First-principles data

1. decomposition of HCOOH* to HCOO* + H* over Ru(0001) in the presence of coadsorbed cyclopentadienyl (Cp) at 1.3 nm⁻², slab area 1.59 × 10⁻¹⁴ cm² per cell: harmonic transition-state theory on RPBE//rev-vdW-DF2 log10(k_1/s⁻¹), forward step, T = 200 °C 12.1, log10(k_1/s⁻¹), forward step, T = 300 °C 12.3, log10(k_1/s⁻¹), forward step, T = 400 °C 12.5, log10 of the site-normalized backward rate constant in s⁻¹ at unit coverages, 300 °C 3.4
2. amorphous oxide with a metal composition of In:Ga:Zn = 5:1:6, O atom (bonded to 1 In and 2 Ga; 3.16 Å from the defect) at an O vacancy (charge +2; the missing O was bonded to 2 In and 2 Zn; nearest metals Zn at 2.2 Å, In at 2.2 Å, Zn at 2.6 Å, In at 2.6 Å and Ga at 3.3 Å): r2SCAN meta-GGA (remark: such values missed their lab check; a learned potential made the glass) oxygen-17 quadrupolar coupling C_Q 5.93 MHz, asymmetry parameter of the nuclear quadrupole interaction 0.04
3. Ge(110):H (1 ML H on the top Ge atoms) after adsorption of 17.7 O per nm², reaction 1/2 O2(g) → O(surface), periodic surface cell, 1.36 nm² in area: HSE06//r2SCAN+rVV10 (remark: r2SCAN+rVV10 missed its lab check on metals; a rebuilt layer, which a real surface needn't reach) avg. reaction energy, zero to current coverage -2.56 eV, average ΔE of reaction over the coverage range from 8.8 per nm² to the present coverage -2.49 eV
4. pristine (10-10)-oriented slab of wurtzite-phase ZnO, surface O atom (bonded to 3 Zn, and to Zr of the adsorbate; 0.1 Å above the adsorbate-free surface's top heavy atom; one of 2 alike) beside the adsorbed product of the step ZrCp(NMe2)3 → Zr(C5H5)(NMe2)2* + NMe2*, coverage = 0.75/nm2: HSE06 ΔSCF on r2SCAN+rVV10 geometries (remark: its lab check passed, but had no case like this; the product may have lower forms) O 1s core-level binding energy (CLBE, from the surface's pre-adsorption vacuum level, aligned to one measured peak) 535.49 eV, XPS chemical shift of O 1s from the substrate component 0.12 eV